r²SCAN predicts that orthorhombic RuOCl$_{2}$ (space group Immm, orthorhombic) (element: O, hole: whole) has an energy of the first peak relative to the first inflection point of 0.4 eV. r²SCAN gives Be2SiO4 (space group R-3) (element: Si, hole: whole) an energy of the first peak relative to the first inflection point of 0.5 eV.